First-principles data

a-In–Ga–Zn–O with cation ratio In:Ga:Zn = 10:1:1, Zn atom (bonded to 4 O; 2.88 Å from the defect) at interstitial H (charge -1; as H on metal; nearest metals In at 1.8 Å, In at 2.8 Å, Zn at 2.9 Å, Ga at 3.2 Å and In at 3.2 Å)
functional: r²SCAN
remark: such values missed their lab check; a learned potential made the glass; usually not the lowest form at this charge; includes a lasting rearrangement of the glass
zinc-67 quadrupolar coupling C_Q: -26.8 MHz
EFG asymmetry parameter η: 0.67

amorphous indium zinc oxide with an atomic In:Zn ratio of 1:5, Zn atom (neighbours O at 1.92, 2.01 and 2.03 Å; H at 1.66 Å; nearest metal Zn at 2.94 Å; 1.66 Å from the defect) at interstitial H (charge -1; as H on metal; nearest metals Zn at 1.7 Å, Zn at 1.8 Å, Zn at 2.2 Å, Zn at 2.7 Å and Zn at 2.7 Å)
functional: HSE06 on r2SCAN geometries
remark: such values missed their lab check; a learned potential made the glass; usually not the lowest form at this charge
zinc-67 quadrupolar coupling C_Q: 31.0 MHz
EFG asymmetry parameter η: 0.34

amorphous gallium zinc oxide with an atomic Ga:Zn ratio of 1:2, Zn atom (bonded to 3 O and 1 H; to 4 O without the defect; 1.62 Å from the defect) at interstitial H (charge -1; as H on metal; nearest metals Zn at 1.6 Å, Zn at 1.6 Å, Ga at 3.0 Å, Zn at 3.5 Å and Zn at 3.6 Å)
functional: LAK on r2SCAN geometries
remark: such values missed their lab check; a learned potential made the glass; usually not the lowest form at this charge; includes a lasting rearrangement of the glass
zinc-67 quadrupolar coupling C_Q: 34.3 MHz

amorphous In-Ga-Zn oxide (In:Ga:Zn = 2:1:3), Zn atom (bonded to 4 O; 3.03 Å from the defect) at interstitial H (charge -1; as H on metal; nearest metals Zn at 1.7 Å, In at 1.8 Å, Zn at 2.7 Å, Zn at 2.8 Å and Zn at 3.0 Å)
functional: LAK on r2SCAN geometries
remark: such values missed their lab check; a learned potential made the glass; usually not the lowest form at this charge; includes a lasting rearrangement of the glass; the sign means little, as η is near 1
zinc-67 quadrupolar coupling C_Q: 17.2 MHz

amorphous indium zinc oxide with an atomic In:Zn ratio of 1:2, Zn atom (bonded to 4 O at 1.90 to 2.03 Å), melt-quench model no. 6, without defects
functional: HSE06 on r2SCAN geometries
remark: such values missed their lab check; a learned potential made the glass
zinc-67 quadrupolar coupling C_Q: 20.2 MHz

amorphous gallium zinc oxide with an atomic Ga:Zn ratio of 2:1, Zn atom (bonded to 4 O; 4.00 Å from the defect) at interstitial H (charge -1; as a hydroxyl; nearest metals Ga at 2.5 Å, Ga at 2.7 Å, Ga at 3.1 Å, Ga at 3.3 Å and Ga at 3.3 Å)
functional: LAK on r2SCAN geometries
remark: such values missed their lab check; a learned potential made the glass; metals trap two of the electrons; includes a lasting rearrangement of the glass
zinc-67 quadrupolar coupling C_Q: -17.8 MHz

a-In–Ga–Zn–O with cation ratio In:Ga:Zn = 3:1:2, Zn atom (bonded to 5 O; 3.76 Å from the defect) at an O vacancy with one H 4.0 Å away (charge -1; as H on metal; the missing O was bonded to 2 In and 2 Zn; the metals nearest to the vacant site are In at 1.3 Å, In at 1.7 Å, In at 2.8 Å, Zn at 3.8 Å and Ga at 3.8 Å)
functional: r²SCAN
remark: such values missed their lab check; a learned potential made the glass; metals trap two of the electrons, and in HSE06 such forms are almost never as stable as charge +1
zinc-67 quadrupolar coupling C_Q: 9.2 MHz
EFG asymmetry parameter η: 0.67

amorphous indium zinc oxide with an atomic In:Zn ratio of 1:3, Zn atom (bonded to 4 O; 2.92 Å from the defect) at interstitial H (charge -1; as a hydroxyl; nearest metals Zn at 2.5 Å, Zn at 2.6 Å, Zn at 2.7 Å, Zn at 2.7 Å and In at 2.9 Å)
functional: HSE06 on r2SCAN geometries
remark: such values missed their lab check; a learned potential made the glass; it may ionize in a larger cell; metals trap two of the electrons, and in HSE06 such forms are almost never as stable as charge +1; includes a lasting rearrangement of the glass; the sign means little, as η is near 1
zinc-67 quadrupolar coupling C_Q: 22.7 MHz

a-In–Ga–Zn–O with cation ratio In:Ga:Zn = 1:3:2, Zn atom (bonded to 4 O at 1.99 to 2.14 Å), melt-quench model no. 8, without defects
functional: HSE06 on r2SCAN geometries
remark: such values missed their lab check; a learned potential made the glass
zinc-67 quadrupolar coupling C_Q: 14.7 MHz

amorphous In-Ga-Zn oxide (In:Ga:Zn = 1:4:1), Zn atom (bonded to 3 O at 1.91 to 1.93 Å), defect-free, quenched sample 4
functional: r²SCAN
remark: such values missed their lab check; a learned potential made the glass
zinc-67 quadrupolar coupling C_Q: 47.9 MHz
EFG asymmetry parameter η: 0.31

amorphous In-Zn oxide (In:Zn = 5:1), Zn atom (bonded to 4 O; 3.99 Å from the defect) at an O vacancy with one H 3.7 Å away (charge -1; as H on metal; the missing O was bonded to 3 In; the metals nearest to the vacant site are In at 1.9 Å, In at 2.0 Å, In at 2.4 Å, In at 2.7 Å and Zn at 4.0 Å)
functional: r²SCAN
remark: such values missed their lab check; a learned potential made the glass; the structure isn't a minimum in HSE06; it may ionize in a larger cell; metals trap two of the electrons, and in HSE06 such forms are almost never as stable as charge +1
zinc-67 quadrupolar coupling C_Q: -18.6 MHz
EFG asymmetry parameter η: 0.47

a-In–Ga–Zn–O with cation ratio In:Ga:Zn = 5:1:3, Zn atom (bonded to 4 O; 2.84 Å from the defect) at an O vacancy (charge +2; the missing O was bonded to 2 In and 2 Zn; nearest metals In at 2.3 Å, In at 2.5 Å, Zn at 2.5 Å, Zn at 2.7 Å and Zn at 2.8 Å)
functional: r²SCAN
remark: such values missed their lab check; a learned potential made the glass; includes a lasting rearrangement of the glass
zinc-67 quadrupolar coupling C_Q: 18.0 MHz
EFG asymmetry parameter η: 0.61

amorphous indium zinc oxide with an atomic In:Zn ratio of 2:1, Zn atom (neighbours O at 1.87, 1.95 and 2.16 Å; H at 1.60 Å; nearest metal Zn at 2.61 Å; 1.6 Å from the defect) at an O vacancy holding two H (charge 0; as two H on metals; the missing O was bonded to 1 In and 2 Zn; nearest metals Zn at 2.0 Å, In at 2.1 Å, Zn at 2.3 Å, In at 3.4 Å and In at 3.4 Å)
functional: HSE06 on r2SCAN geometries
remark: such values missed their lab check; a learned potential made the glass
zinc-67 quadrupolar coupling C_Q: -33.0 MHz
EFG asymmetry parameter η: 0.57

amorphous gallium zinc oxide with an atomic Ga:Zn ratio of 1:1, Zn atom (bonded to 4 O; 3.57 Å from the defect) at an O vacancy with one H 2.2 Å away (charge -1; as H on metal; the missing O was bonded to 2 Ga and 2 Zn; the metals nearest to the vacant site are Ga at 1.4 Å, Ga at 1.6 Å, Zn at 2.1 Å, Zn at 2.6 Å and Zn at 2.7 Å)
functional: HSE06 on r2SCAN geometries
remark: such values missed their lab check; a learned potential made the glass; metals trap two of the electrons
zinc-67 quadrupolar coupling C_Q: -13.3 MHz

a-In–Ga–Zn–O with cation ratio In:Ga:Zn = 1:3:6, Zn atom (bonded to 4 O; 1.98 Å from the defect) at an O vacancy (charge +2; the missing O was bonded to 1 In and 3 Zn; nearest metals Zn at 2.0 Å, Zn at 2.0 Å, In at 2.4 Å, Zn at 2.5 Å and Zn at 2.9 Å)
functional: LAK on r2SCAN geometries
remark: such values missed their lab check; a learned potential made the glass
zinc-67 quadrupolar coupling C_Q: 26.8 MHz

a-In–Ga–Zn–O with cation ratio In:Ga:Zn = 3:1:1, Zn atom (bonded to 4 O; to 5 O without the defect; 3.49 Å from the defect) at interstitial H (charge +1; as a hydroxyl; nearest metals In at 2.4 Å, Zn at 2.5 Å, Zn at 2.6 Å, In at 2.6 Å and In at 2.6 Å)
functional: LAK on r2SCAN geometries
remark: such values missed their lab check; a learned potential made the glass
zinc-67 quadrupolar coupling C_Q: 18.5 MHz